Within r²SCAN, LiCo2 in P63/mmc (spins ferromagnetic) (remark: doubtful: it includes the strain energy of another functional's geometry) is found to have a formation enthalpy of 0.17 eV atom⁻¹.
ScGaAl2N4 in P-42m, tetragonal was studied in SevenNet-0+D3(BJ) (machine-learned potential), where its formation enthalpy equals -1.30 eV atom⁻¹.
Within LDA, Al2Zr2O7 in C2/m, monoclinic (remark: doubtful: it includes the strain energy of another functional's geometry) is found to have a formation enthalpy of -3.36 eV atom⁻¹.
Pb2Al in I4/mmm was studied in PET-OMat-S (machine-learned potential), where its formation enthalpy equals 0.16 eV atom⁻¹.